Simulation summary

With r2SCAN-D4//ωB97X-D3(BJ), we obtain for gas-phase WSCl4 fragmenting into WCl4 and atomic sulfur (remark: not checked against measurements) a bond dissociation energy D_0 of 4.27 eV.